r²SCAN predicts that the (001) surface plane of orthorhombic NbMoSi [Pnma, No. 62] (slab thickness = 12.0 Å) has an electronic density of states near the Fermi level (within about 0.2 eV) of 0.752 states/eV per atom.